First-principles data

Q: What does r²SCAN give for a neutral gold self-interstitial (Au(i)) in Au6CuInSn8 (P-3m1) (48-atom supercell, referenced to the pure elements)?
A: The defect formation energy is -0.6 eV.

Q: What does MACE-MPA-0 (machine-learned potential) give for a neutral missing selenium atom (v(Se)) (next to 1 Mn) in CsGdMnSe3 (Cmcm) (36-atom supercell, referenced to the pure elements) (remark: not the ground state)?
A: The defect formation energy is 3.0 eV.

Q: What does MACE-MPA-0 (machine-learned potential) give for a neutral oxygen interstitial defect (O(i)) in TaPd6Al (P4/mmm) (32-atom supercell, referenced to the pure elements)?
A: The defect formation energy is -0.6 eV.

Task: estimate the vdW-DF-C09 result for neutral aluminum on the zinc site (Al(Zn)) in BaZn2Al (R-3m) (32-atom supercell, referenced to the pure elements) (remark: doubtful: it includes the strain energy of another functional's geometry).
Answer: defect formation energy 0.0 eV

Q: What does LDA give for a neutral missing titanium atom (v(Ti)) in Hf3Ti2Ge3 (P6_3/mcm) (32-atom supercell, referenced to the pure elements) (remark: doubtful: it includes the strain energy of another functional's geometry)?
A: The defect formation energy is 2.9 eV.

Task: estimate the TM result for a neutral missing aluminum atom (v(Al)) (14-fold site) in Ru5CoAl6 (P4/mmm) (24-atom supercell, referenced to the pure elements) (remark: doubtful: it includes the strain energy of another functional's geometry).
Answer: defect formation energy 4.8 eV

Q: What does GGA-PBEsol give for a neutral missing niobium atom (v(Nb)) in barium manganese niobate (Ba3MnNb2O9) (P-3m1) (30-atom supercell, referenced to the pure elements)?
A: The defect formation energy is 6.4 eV.

Q: What does HSE give for a neutral missing oxygen atom (v(O)) (3-fold site) in SrTa2Nb2O6 (P4/mmm) (33-atom supercell, referenced to the pure elements) (remark: doubtful: it includes the strain energy of another functional's geometry)?
A: The defect formation energy is 6.3 eV.

Q: What does PET-OMAD-S (machine-learned potential) give for a neutral missing arsenic atom (v(As)) (site 3 of 3) in Ga6NP2As3 (C2) (36-atom supercell, referenced to the pure elements)?
A: The defect formation energy is 2.6 eV.

Q: What does LDA give for a neutral Si vacancy (site 2 of 3) in Ca2TiPt3Si4 (P-4m2) (40-atom cell, from the pure elements) (remark: doubtful: it includes the strain energy of another functional's geometry)?
A: The defect formation energy is 1.9 eV.

Q: What does LDA give for a neutral In interstitial in Sr3Ag2In9 (C2/m) (28-atom cell, from the pure elements) (remark: doubtful: it includes the strain energy of another functional's geometry)?
A: The defect formation energy is 0.5 eV.

Task: estimate the PET-OMat-S (machine-learned potential) result for a neutral V-on-W antisite (next to 5 V and 9 W) in V3W5 (P4/mmm) (32-atom cell, V-rich).
Answer: defect formation energy 0.0 eV

Q: What does r²SCAN give for a neutral neon interstitial defect (Ne(i)) in BaCrSeO6 (C2) (27-atom supercell, referenced to the pure elements)?
A: The defect formation energy is 0.7 eV.

Q: What does SevenNet-l3i5 (machine-learned potential) give for a neutral Na vacancy in Rb5NaO2Te (P4/mmm) (36-atom cell, from the pure elements)?
A: The defect formation energy is 1.9 eV.

Q: What does r²SCAN give for a neutral missing cadmium atom (v(Cd)) (site 3 of 3) in ordered Mg0.25Cd0.75Se (P3m1) (32-atom supercell, referenced to the pure elements)?
A: The defect formation energy is 4.0 eV.

Task: estimate the r2SCAN+D3(BJ) result for neutral aluminum on the germanium site (Al(Ge)) in Pd7AlGe2 (I4/mmm) (30-atom supercell, referenced to the pure elements).
Answer: defect formation energy -0.6 eV

Q: What does PET-OMAD-S (machine-learned potential) give for a neutral missing gold atom (v(Au)) in AuZn (P2_13) (supercell of 32 atoms, under zinc-rich conditions)?
A: The defect formation energy is 0.5 eV.

Task: estimate the r²SCAN result for neutral palladium on the yttrium site (Pd(Y)) (next to 6 In, 1 Pd and 7 Rh) in Y2Rh3PdIn2 (P3m1) (32-atom supercell, referenced to the pure elements).
Answer: defect formation energy 2.6 eV

Q: What does r²SCAN give for a neutral gallium self-interstitial (Ga(i)) in ordered GaP0.5Sb0.5 (P1) (24-atom supercell, referenced to the pure elements) (remark: doubtful)?
A: The defect formation energy is 2.5 eV.

Task: estimate the rVV10 result for a neutral antimony self-interstitial (Sb(i)) in Al3AsSb2 (P6_3mc) (48-atom supercell, referenced to the pure elements) (remark: doubtful: it includes the strain energy of another functional's geometry).
Answer: defect formation energy 3.2 eV

Q: What does r²SCAN give for a neutral missing magnesium atom (v(Mg)) in MgPd2As (Pnma) (32-atom supercell, referenced to the pure elements)?
A: The defect formation energy is 2.1 eV.

Task: estimate the SevenNet-0 (machine-learned potential) result for a neutral missing iron atom (v(Fe)) in Fe2Co (I4/mmm) (supercell of 27 atoms, under cobalt-rich conditions) (remark: doubtful: it relaxed to a cell whose proportions differ from the given one's by over 8%).
Answer: defect formation energy 1.6 eV

Task: estimate the HSE result for a neutral In vacancy in Mg3La3AuIn2 (P31m) (27-atom cell, from the pure elements) (remark: doubtful: it includes the strain energy of another functional's geometry).
Answer: defect formation energy 1.9 eV

Task: estimate the r2SCAN+SOC result for neutral tin on the palladium site (Sn(Pd)) in Sc3Pd2NiSn3 (P-62m) (27-atom supercell, referenced to the pure elements) (remark: doubtful: it includes the strain energy of another functional's geometry).
Answer: defect formation energy 2.3 eV